DFT results

Calculations on O interstitial in amorphous In-Ga-Zn-O (In:Ga:Zn = 2:1:2) (EF at the CBM, referenced to ½O₂) with HSE06 (relaxed in HSE06) (remark: a learned potential made the glass; not checked against measurements, and a related check on crystals missed) yield a formation energy standard deviation among defect sites, charge 0 of 0.20 eV, a formation energy standard deviation among defect sites, charge -1 of 0.16 eV and a formation energy standard deviation among defect sites, charge -2 of 0.35 eV.
With PBEsol + non-self-consistent spin-orbit coupling on rescaled r²SCAN geometries, we obtain for Ag (space group Fm-3m) (remark: not checked against measurements) a bulk ballistic G/A along [111] (T = 300 K) of 0.880 ×10¹⁵ S/m².
Calculations on the reaction SiCl2F* → SiClF* + Cl* on Co/Si-terminated CoSi(100) with harmonic transition-state theory on rev-vdW-DF2 (remark: this method missed its lab check on barriers) yield a base-10 logarithm of the forward reaction rate constant in s⁻¹ at 200 °C of 11.3, a base-10 logarithm of the forward reaction rate constant in s⁻¹ at 300 °C of 11.6, a base-10 logarithm of the forward reaction rate constant in s⁻¹ at 400 °C of 11.8 and a log10 kb (s⁻¹ per site, unit coverages) at 300 °C of 13.0.
With detailed balance with unit sticking on r²SCAN+rVV10//rev-vdW-DF2, we obtain for CO₂ adsorbate on the silicon-terminated (112) face of tetragonal-phase WSi₂ (remark: the same calculation in rev-vdW-DF2 missed its lab check on binding energies) a common logarithm of the desorption rate coefficient k_des in s⁻¹ at 200 °C of 5.1, a common logarithm of the desorption rate coefficient k_des in s⁻¹ at 300 °C of 7.1 and a common logarithm of the desorption rate coefficient k_des in s⁻¹ at 400 °C of 8.5.